DFT results

SOGGA11 run on Al2V3Ti5N6 (space group No. 156) finished: density of states within about 0.4 eV of the Fermi level = 0.576 states/eV per atom
HSE03 run on CoRu3Y2Si4 (space group No. 115), neutral yttrium self-interstitial, 30-atom cell finished: density of states within about 0.4 eV of the Fermi level = 0.315 states/eV per atom
PBEsol run on Zr3Rb6S2F16 (space group No. 1), close pair finished: interaction energy of the pair (negative for attraction) = -3.297 eV
r²SCAN+rVV10 run on ordered In0.6Ga0.4P0.2As0.8 (space group No. 8), (010) slab, 8.3 Å film (remark: doubtful: it includes the strain energy of another functional's geometry) finished: surface energy = 0.7 J/m²
r²SCAN+rVV10 run on Cu3YP2 (space group No. 164), (11-20) slab, 7.9 Å film finished: work function = 3.8 eV
WC run on InCuAuHf (space group No. 216), (110) slab, 9.2 Å film finished: density of states within about 0.2 eV of the Fermi level = 0.478 states/eV per atom
LDA run on UPdGa (space group P31m), neutral Pd vacancy (next to 6 Ga and 3 U), 27-atom cell, from the pure elements (remark: doubtful: it includes the strain energy of another functional's geometry) finished: formation energy = 2.2 eV
PET-MAD-S 1.6 (machine-learned potential) run on Al4NPAs2 (space group No. 121) finished: shear modulus (Hill average) = 55.73 GPa, Young's modulus (Hill average) = 140.1 GPa, elastic constant C11 = 146.1 GPa, elastic constant C12 = 68.90 GPa, elastic constant C13 = 71.85 GPa, elastic constant C33 = 145.6 GPa
vdW-DF3-opt1 run on In5PdSc (space group No. 123) finished: density of states within about 0.4 eV of the Fermi level = 0.424 states/eV per atom
r²SCAN+D3(BJ) run on ordered Hf0.6Ti0.4SSe (space group No. 8) finished: volume = 23 Å³ per atom
N12 run on NiBa2Te4O10Cl2 (space group No. 2), neutral tellurium monovacancy (3-fold site), 38-atom cell finished: net spin moment of the cell = 2 μB, largest spin moment on one atom = 0.671 μB
r²SCAN run on NiPt6Co2 (space group No. 69), neutral nickel-on-cobalt antisite defect, 27-atom cell finished: mean outward shift of the defect site's first shell of neighbours = 0.009 Å, largest shift of a host atom = 0.040 Å
r²SCAN+D3(BJ) run on Zn2BeSe2Te (space group No. 156), (11-20) slab, 9.9 Å film finished: ionization potential = 5.8 eV
r²SCAN+SOC run on Sn2SrTe3 (space group No. 12), phosphorus atom occupying a tellurium lattice site (site 1 of 2), 1 in 15 (remark: doubtful: it includes the strain energy of another functional's geometry) finished: substitution energy = 1.4 eV
PBEsol run on NiPt3Fe2 (space group No. 123), (110) slab, 3.8 Å film finished: work function = 5.2 eV
LDA run on Ir9Hf2Sc (space group No. 123) finished: density of states within about 0.4 eV of the Fermi level = 0.861 states/eV per atom